[r²SCAN+U] Na3Ni2SnO6 (P-1): 2p orbital population per O atom (occupied states) = 5.1, normalized first moment of the occupied O 2p projected density of states about the VBM = -2.73 eV
[r²SCAN+rVV10] KTlPaCl6 (P-31c): 5f orbital population per Pa atom (occupied states) = 1.8, normalized first moment of the occupied Pa 5f projected density of states about the VBM = -1.59 eV, 3p orbital population per Cl atom (occupied states) = 5.4, normalized first moment of the occupied Cl 3p projected density of states about the VBM = -4.05 eV
[r2SCAN] Y3ScPd12 (P4/mmm): 4d orbital population per Y atom (occupied states) = 2.0, mean energy of the filled yttrium 4d states measured from the Fermi level = -2.78 eV, 3d orbital population per Sc atom (occupied states) = 1.7, mean energy of the filled scandium 3d states measured from the Fermi level = -2.56 eV, 4d orbital population per Pd atom (occupied states) = 9.4, mean energy of the filled palladium 4d states measured from the Fermi level = -2.59 eV
[r²SCAN+rVV10] K2Bi8S13 (C2/m): 3p orbital population per K atom (occupied states) = 6.0, normalized first moment of the occupied K 3p projected density of states about the VBM = -13.12 eV, 6s orbital population per Bi atom (occupied states) = 2.0, normalized first moment of the occupied Bi 6s projected density of states about the VBM = -9.79 eV, 6p orbital population per Bi atom (occupied states) = 2.2, 3p orbital population per S atom (occupied states) = 4.7